[rev-vdW-DF2] reaction Al(CH3)* → Al* + CH3* on Al-terminated γ-TiAl(110) precovered with 11.0 C per nm², 1.37 nm² of surface per periodic cell (remark: the layer has a lower arrangement that the search missed; the saddle has no imaginary mode on a rigid slab; the surface itself rearranges; counts from the reactant's rearranged layer; may include a further rebuilding of the surface): aluminum-carbon distance in the activated complex (bond being broken) = 3.35 Å, zero-point energy correction to the forward activation energy = -0.03 eV
[rev-vdW-DF2] reaction AlCpCl* → AlCl* + (Cp)* on Al-terminated Ni2Al3(10-11) (remark: the saddle has no imaginary mode on a rigid slab): aluminum-carbon distance in the activated complex (bond being broken) = 2.33 Å, zero-point energy correction to the forward activation energy = 0.01 eV
[rev-vdW-DF2] the reaction Al(CH3CH(CH2)CH3)F2* → AlF2* + CH3CH(CH2)CH3* on Al/Ru-terminated RuAl(110): aluminum-carbon distance in the activated complex (bond being broken) = 3.05 Å, absolute value of the transition-state imaginary frequency, frozen slab = 177 cm-1, Q_ads^TS (Bader, net) = -0.04 e, zero-point energy correction to the forward activation energy = -0.04 eV
[rev-vdW-DF2] reaction Al(Me-amd)(CH3)2* → Al(Me-amd)(CH3)* + CH3* on Al/Cu-terminated η2-CuAl(001) (axes b < c < a), Me-amd: N,N'-dimethylacetamidinate: aluminum-carbon distance in the activated complex (bond being broken) = 2.47 Å, absolute value of the transition-state imaginary frequency, frozen slab = 37 cm-1, Q_ads^TS (Bader, net) = -0.37 e, zero-point energy correction to the forward activation energy = 0.00 eV
[rev-vdW-DF2] decomposition of surface-bound AlH(CH₃)Cl to surface-bound AlHCl and CH₃ on aluminum-terminated NiAl(100): aluminum-carbon distance in the activated complex (bond being broken) = 2.54 Å, absolute value of the transition-state imaginary frequency, frozen slab = 79 cm-1, Q_ads^TS (Bader, net) = -1.25 e, zero-point energy correction to the forward activation energy = -0.03 eV
[rev-vdW-DF2] the reaction Al(CH3CH(CH2)CH3)3* → Al(CH3CH(CH2)CH3)2* + CH3CH(CH2)CH3* on Al/Sc-terminated Al3Sc(111) precovered with 2.0 (MeCp) per nm², 2.03 nm² cell (remark: the surface itself rearranges): aluminum-carbon distance in the activated complex (bond being broken) = 2.74 Å, absolute value of the transition-state imaginary frequency, frozen slab = 60 cm-1, Q_ads^TS (Bader, net) = -0.93 e, zero-point energy correction to the forward activation energy = 0.00 eV
[rev-vdW-DF2] reaction Al(N(CH3)2)(C2H5)* → Al(N(CH3)2)* + C2H5* on Al-terminated D023-ZrAl3(110): aluminum-carbon distance in the activated complex (bond being broken) = 2.62 Å, absolute value of the transition-state imaginary frequency, frozen slab = 70 cm-1, Q_ads^TS (Bader, net) = -1.06 e, zero-point energy correction to the forward activation energy = -0.05 eV
[rev-vdW-DF2] bond scission in Al(CH₃)₃* to give Al(CH₃)₂* and CH₃* on Mo(321) with a pre-existing N(CH₃)₂ adlayer of density 3.6 nm⁻², 1.11 nm² of surface per periodic cell (remark: the layer rearranges into a higher form than its reference, and a lower one may exist): aluminum-carbon distance in the activated complex (bond being broken) = 2.47 Å, absolute value of the transition-state imaginary frequency, frozen slab = 158 cm-1, Q_ads^TS (Bader, net) = -0.36 e, zero-point energy correction to the forward activation energy = -0.02 eV